compound & case & theory & remark & ionisation energy [eV] \\
\hline
HfPtSe2Te2 & atomically thin sheet & DFT-r2SCAN & doubtful & 4.94 \\